crystal, space group, system, theory, remark, result, measured
TaNbCo3Al3, P4mm, "Ni substituting for Co (next to 4 Al, 4 Co and 4 Ta), 1 in 12", r²SCAN+rVV10, doubtful: it includes the strain energy of another functional's geometry, substitution energy -0.27 eV, -
MgCo4Sn6(001), "I-42m, no. 121", 9.3 Å film, GGA-PBEsol, -, density of states within about 0.2 eV of the Fermi level 0.489 states/eV per atom, -
Ru3RhAl4, "P4/mmm, no. 123", "Sn on the Al site (next to 4 Rh and 4 Ru), 1 in 16", rVV10, -, substitution energy 1.63 eV, -
BaYAgTe3, "Cmcm, no. 63", "Bi on the Te site (3-fold site), 1 in 18", TM, doubtful: it includes the strain energy of another functional's geometry, substitution energy 2.15 eV, -
InBi(010), "Pmmn, no. 59", 11.3 Å film, GGA-PBEsol, doubtful, density of states within about 0.2 eV of the Fermi level 0.568 states/eV per atom, -
Ti4Ir3, P63/m, "(10-10) surface, 12.9 Å film", HSE12s, doubtful: it includes the strain energy of another functional's geometry, surface energy 2.62 J/m², -
Tl2HgSiTe4, "I-42m, no. 121", -, GGA-PBEsol, -, energy of formation -0.18 eV per atom, -
MgGa2GeO6, C2/c, "(010) surface, 10.4 Å film", HSE, -, electron affinity 4.97 eV, -
RhNi3(111), "Pm-3m, no. 221", 8.2 Å film, GGA-PBEsol, -, work function 5.22 eV, -
YScRuAg, "P4mm, no. 99", -, TASK, -, density of states within about 0.2 eV of the Fermi level 0.528 states/eV per atom, -
MgCdHg2S4, I-42m, -, r²SCAN, -, bulk modulus 59 GPa, -
wurtzite GaAs, -, -, DD-PBE0, -, calculated widest gap near the Fermi level 1.071 eV; calculated gap between filled and empty levels 1.071 eV, GaAs (phase not stated): band gap = 1.4 eV (cesiated surface)
HfSnSSe3, Pm, "sheet, 1 layer", HSE06+D3(BJ), -, ionization potential 6.55 eV, -
SnGe2C, P-6m2, "neutral Sn vacancy, 32-atom cell, from the pure elements", GGA-PBEsol, -, defect formation energy 3.53 eV, -
ordered Mg0.5Cd0.25Hg0.25Te(11-20), "P3m1, no. 156", 4.6 Å film, r²SCAN, -, calculated band gap 2.61 eV, -
Sc6IrRh3Cu2, "Cm, no. 8", -, GGA-PBEsol, -, density of states within about 0.4 eV of the Fermi level 0.577 states/eV per atom; energy of mixing from Sc3Ir2Cu and Sc3Rh2Cu in the Cmmm structure -2.797 meV/atom, -